Task: estimate the r²SCAN+rVV10 result for the reaction B-O + HBr → B-Br + H-O of one molecule with one B-O bond in borophosphosilicate glass (Si28B6P4O75, B:P:Si = 3:2:14) (at the saddle point for cleavage of one representative 1.35 Å bond between the attacked B, bound to 3 O, and the leaving O, bridging 1 B and 1 Si at 142°) (remark: the glass is a bond-switching model; the highest of 2 saddles).
Answer: ν_imag (rest of the glass frozen) 309 cm-1, distance of the departing oxygen atom from the attacked boron atom 1.54 Å, r(B_attacked–Br_molecule) 2.54 Å, distance between the Br of the molecule and the transferred H 1.97 Å and d(O_leaving–H_transferred) 1.05 Å

Q: What does r²SCAN+rVV10 give for the reaction Ge-Se + HBr → Ge-Br + H-Se of one molecule with one Ge-Se bond in GeSe2 glass (transition-state structure at one low-product-energy Ge–Se bond of 2.44 Å, attacked Ge with 2 Se neighbours, leaving Se with 2 Ge neighbours, bond angle 94° to it at the leaving Se) (remark: a learned potential made the glass; leaves out any barrier to the bond's final parting)?
A: The ν_imag (rest of the glass frozen) is 106 cm-1, the distance of the departing selenium atom from the attacked germanium atom is 2.56 Å, the r(Ge_attacked–Br_molecule) is 2.95 Å, the distance between the Br of the molecule and the transferred H is 1.65 Å and the d(Se_leaving–H_transferred) is 1.76 Å.